First-principles data

Calculations on Zn$_{3}$HgSTe$_{3}$ (11$\bar{2}$0) (space group P3m1, trigonal) (8.5 Å film) with HSE06 yield an electron affinity of 3.51 eV. Calculations on HgPb$_{2}$O$_{2}$Cl$_{2}$ (110) (space group C2/m, monoclinic) (7.3 Å film) with PBEsol yield an electron affinity of 3.88 eV. With rVV10, we obtain for a 2D form of TeAsCl (space group P6$_{3}$mc, hexagonal) (2 layers) (remark: doubtful) an electron affinity of 6.96 eV. Calculations on the (010) surface of Mg2HgSe3 (space group Cc) (19.1 Å film) with rev-vdW-DF2 yield an electron affinity of 4.69 eV. With PBEsol, we obtain for Zn$_{4}$CdSe$_{4}$Te (100) (space group I$\bar{4}$m2, tetragonal) (4.1 Å film) an electron affinity of 3.53 eV. With LDA, we obtain for Cd$_{2}$PbSe$_{3}$ (010) (space group C2/c, monoclinic) (12.3 Å film) an electron affinity of 4.31 eV. With LDA, we obtain for wurtzite aluminium phosphide (11$\bar{2}$0) (space group P6$_{3}$mc, hexagonal) (3.9 Å film) an electron affinity of 3.98 eV. With LDA, we obtain for the (100) surface of Ba5SSe4 (space group Immm) (9.2 Å film) an electron affinity of 2.36 eV. Calculations on CdMgSSe (100) (space group Pmn2$_{1}$, orthorhombic) (6.2 Å film) with HSE06 yield an electron affinity of 3.31 eV. Calculations on CuLaO$_{3}$ (010) (space group Pbcm, orthorhombic) (12.6 Å film) with PBEsol yield an electron affinity of 4.13 eV. With PBEsol+U, we obtain for the (110) surface of BaMnAs2O8 (space group C2/m) (8.9 Å film) (remark: not the ground state) an electron affinity of 4.85 eV. With mBEEF, we obtain for YHOSe (100) (space group P2$_{1}$/m, monoclinic) (20.6 Å film) an electron affinity of 2.78 eV. Calculations on the V$_{Br}^{×}$ defect in a sheet of YFBr$_{2}$ (36-atom cell) with r2SCAN+rVV10 (remark: doubtful) yield an electron affinity of 3.49 eV. Calculations on the (010) surface of Cd4ZnS4Se (space group Imm2) (8.1 Å film) with r2SCAN+D3(BJ) yield an electron affinity of 4.08 eV. Calculations on a (010)-oriented surface of Mg$_{2}$SiO$_{4}$ (dimagnesium silicate) (space group Fddd, orthorhombic) (7.0 Å film) with HSE06 yield an electron affinity of 3.23 eV. Calculations on a (100)-oriented surface of SrS$_{3}$ (strontium trisulfide) (space group P$\bar{4}$2$_{1}$m, tetragonal) (13.3 Å film) with r2SCAN yield an electron affinity of 3.79 eV. With HSE06, we obtain for the (10-10) surface of Cs2ThI6 (space group P-3m1) (14.5 Å film) an electron affinity of 2.13 eV. With r2SCAN, we obtain for ZnCdMg$_{2}$Se$_{4}$ (100) (space group I$\bar{4}$2m, tetragonal) (5.9 Å film) an electron affinity of 5.04 eV. With r2SCAN+D3(BJ)-ATM, we obtain for In$_{5}$NP$_{4}$ (11$\bar{2}$0) (space group R3m, rhombohedral) (4.0 Å film) an electron affinity of 3.65 eV. With SOGGA, we obtain for the (010) surface of Cs2Li3Br5 (space group C2/m) (6.5 Å film) an electron affinity of 1.66 eV. Calculations on calcium carbonate-IIIb (100) (space group P$\bar{1}$, triclinic) (8.7 Å film) with PBEsol yield an electron affinity of 1.12 eV. With HSE12s, we obtain for a (100)-oriented surface of GaI$_{2}$ (gallium(II) iodide) (space group C2, monoclinic) (16.5 Å film) an electron affinity of 3.62 eV. Calculations on ilmenite-type magnesium metagermanate (10$\bar{1}$1) (space group R$\bar{3}$, rhombohedral) (16.4 Å film) with HSE06 yield an electron affinity of 2.70 eV. Calculations on Cd$_{2}$MgSTe$_{2}$ (11$\bar{2}$0) (space group P3m1, trigonal) (8.8 Å film) with r2SCAN+D4 yield an electron affinity of 3.76 eV.